[CCSD(T)//PBE0-D3(BJ)] gas-phase reaction Sn(NH2)(NMe2)3 → Sn(NMe2)3 + NH2 (remark: not checked against measurements): ΔH_diss(298 K) of the bond = 294.4 kJ/mol
[transition-state theory on rev-vdW-DF2//r2SCAN+rVV10] bare W(110), reaction MoOF4 → MoF4* + O* at a full inhibitor layer of acetic acid (bound by AcOH → C2H3O2* + ½ H2; 7.4 per nm²), less one molecule per cell,, 1.48 nm² cell, gas at 10 Pa (remark: not checked against measurements; the inhibitors move aside, over an unknown barrier; with estimated vibrations): Arrhenius activation energy of the surface reaction starting from the adsorbed state at 400 °C = 0.08 eV, log10 k_fwd (k_fwd in s⁻¹, adsorbed reactant) at 400 °C = 12.7, common logarithm of the rate coefficient for the reverse process (per second) at 400 °C = 9.5, log10 of forward reaction events per site per second at 400 °C, disregarding the reverse reaction = 4.1
[r2SCAN on HSE06 geometries] rutile GeO₂ (space group P4₂/mnm), nearest-neighbor F_{O}–V_{Ge} pair, charge -2, spin 1/2, about Cs symmetry, nucleus: Ge with 6 O at 1.77 to 1.95 Å, 3.36 Å from the atom with the most spin, mean of 2 alike: e²qQ/h of ⁷³Ge = 43.8 MHz, site spin magnetisation (Voronoi-cell integration) = -0.001 electrons
[transition-state theory on r2SCAN+rVV10] otherwise clean Si(001)-2×1 with an in-plane strain of −3.0%, reaction SiH2Cl* → SiHCl* + H* (decomposition of an adsorbed fragment; the group's H moves to a surface Si atom that is two bonds from its site, and its Si atom bonds to a surface Si atom that is two bonds from its site) at the two atoms of one dimer (Si-SiH2Cl and Si-Cl), 2.22 nm² slab cell (remark: this method missed its lab check on barriers; a state with two lone dangling bonds may have a lower, spin-polarized form; the saddle may be that of another motion): log10[k(400 °C)/s⁻¹] = 4.3, log10[k(600 °C)/s⁻¹] = 6.1, log10[k(800 °C)/s⁻¹] = 7.3, log10[k(1000 °C)/s⁻¹] = 8.1
[harmonic transition-state theory on rev-vdW-DF2] *Ti(NH₂)I₄ → *Ti(NH₂)I₃ + *I on the N/Ti-terminated TiN(100) facet (remark: this method missed its lab check on barriers): log10 of the rate constant of the forward reaction in s⁻¹ at 200 °C = 9.5, log10 of the rate constant of the forward reaction in s⁻¹ at 300 °C = 10.0, log10 of the rate constant of the forward reaction in s⁻¹ at 400 °C = 10.4, log10 of the backward rate constant in site⁻¹ s⁻¹ at 300 °C and unit coverages = 0.5
[r2SCAN+rVV10] a shorted capacitor of monoclinic (P21/c) ZrO2 (001) between Ti-ended TiN(111) electrodes, 8 cation planes thick, clamped to the polar phase's lattice, twofold axis a along the polar phase's long axis, rock-salt TiN strained to fit the film, abrupt single-domain model (remark: not checked against measurements): energy measured from that of the same MIM capacitor with a polar film = 0 meV per formula unit, part of the energy relative to the polar capacitor that comes from the two interfaces and the field = 0.29 J/m²
[r2SCAN meta-GGA] OsAl (space group Pm3̄m), Al_Os-V_Os pair (remark: this method missed its lab check on diffusion in compounds; uses lower magnetic states in which it wasn't relaxed): migration barrier E_m = 2.95 eV, sum of defect formation energy and migration barrier, stoichiometric crystal at 300 °C = 5.24 eV, diffusion barrier with the lowest metastable state along the pathway as the energy zero = 2.78 eV
[ωB97X-D3(BJ)] gaseous BHI2⁻, doublet, anion of: diiodoborane: harmonic frequency 1 of 6 (lowest to highest) = 100 cm-1, harmonic frequency 2 of 6 (lowest to highest) = 419 cm-1, harmonic frequency 3 of 6 (lowest to highest) = 522 cm-1, harmonic frequency 4 of 6 (lowest to highest) = 626 cm-1, harmonic frequency 5 of 6 (lowest to highest) = 911 cm-1, harmonic frequency 6 of 6 (lowest to highest) = 2589 cm-1
[r2SCAN-D4//ωB97X-D3(BJ)] gas-phase dissociative ionization e⁻ + RuCp(CO)2 → RuCp(CO) + CO⁺ + 2 e⁻ (remark: not checked against measurements): thermochemical onset at 0 K = 16.44 eV
[r2SCAN+rVV10] coherent epitaxial Os film on Cu(110) (remark: this method missed its lab check on wetting; a stack has a lower form in a 2×2 cell): film growth energy per atom for ML 1 with unstrained bulk metal as the reference (negative sign = wetting) = 2.09 eV, formation energy per atom of monolayer 2 relative to the unstrained bulk metal = -0.09 eV, energy per unit area to cover the bare substrate with one monolayer taken from the bulk metal = 3.74 J m-2, binding energy per atom of the first monolayer relative to free atoms (positive = bound) = 6.47 eV, subsurface burial energy of the first monolayer, per atom (negative if burial is favored) = -0.86 eV
[r2SCAN ΔSCF on r2SCAN+rVV10 geometries] bare Mo(110) surface, Si atom (bonded to O and 3 C) of intact adsorbed SiMe3(OMe), surface coverage 0.89 nm⁻² (remark: not checked against measurements; the hole is probably overscreened in this small cell): core-level Si 2p3/2 binding-energy shift (relative to Si bonded to O and 3 C in gaseous SiMe3(OMe), after adding the adsorbate-free surface's work function) = 0.09 eV, final-state (screening) part of the Si 2p3/2 shift (relative to Si bonded to O and 3 C in gaseous SiMe3(OMe), after adding the adsorbate-free surface's work function) = -1.82 eV
[ωB97M-V/SMD//B3LYP-D4] splitting of the silicon–fluorine bond of SiH₂(SiH₃)–F (a cluster mimicking silicon etched with a halogen) by solvent water with assistance from HF, 3 extra explicit H2O, [etchant] = 1 M, associative pathway (remark: this method missed its lab check; the change with temperature is unreliable): ΔG‡ at 80 °C (maximum rise in G from the reactants or any prior minimum) = 68.9 kJ/mol, per-bond log10 TST rate (rate in s⁻¹) for 1 M etchant at T = 80 °C = 2.7
[PBEsol on r2SCAN+rVV10 geometries] short-circuited CoAl(110)/wurtzite GaN(0001)/CoAl(110) capacitor, 8-cation-layer film, CoAl electrodes (CsCl structure) strained to the film's lattice, monodomain, sharp interfaces (remark: the same calculation in HSE06 missed its lab check; sensitive to spin; in GaN, electron barriers came out too high and hole barriers too low): electron barrier Φ_e at the interface with negative bound polarization charge = 0.38 eV, electron SBH at the interface on the head side of the polarization vector = 1.13 eV, Φ_p (P pointing away from the interface) = 1.52 eV, depth of the valence-band maximum below the electrode Fermi level (P toward the interface) = 0.76 eV
[rev-vdW-DF2] Al/Ni-terminated NiAl(110) with one Ni atom 2.1 Å below the surface replaced by Ru (remark: this method missed its lab check on pure metals): E_sub (Ru from Ru(s), Ni to FM Ni(s)) = 0.14 eV, energy change on moving the impurity to this site from an equivalent site 4.2 Å below the surface = 0.12 eV
[DD-r2SCAN] 4H-SiC (space group P63mc), interstitial Fe, in its lowest form at each charge (remark: not checked against measurements): lowest principal value of the force dipole tensor at defect charge q = +2, Fermi level at the top of the valence band (positive when it dilates the crystal) = -1.5 eV, middle of the three eigenvalues of the elastic dipole P, charge state q = +2, Fermi level pinned at the VBM, P > 0 for expansion = 12.1 eV, maximum principal elastic dipole, charge +2, E_F − E_VBM = 0 (positive for expansion) = 12.1 eV
[rev-vdW-DF2] atomic N on the Si-terminated MnP-type RhSi(011) surface, axes b < a < c, 1.3 N atoms/nm², most stable site: N height above the topmost atoms of the clean surface = 0.88 angstrom, distance between N and the closest Si atom = 1.80 angstrom, distance between N and the closest Rh atom = 2.21 angstrom, QTAIM charge of N = -1.58 e